First-principles data

1. tetragonal B2Fe3 [P4/mbm, #127]: r2SCAN meta-GGA maximum local moment m_max 2.68 μB, μ_0M_s 1.90 T, abs(P(E_F)) 32 %
2. rhombohedral AcBe2F7 [R-3, #148]: r2SCAN+rVV10 total magnetic moment per atom 0.00 μ_B/atom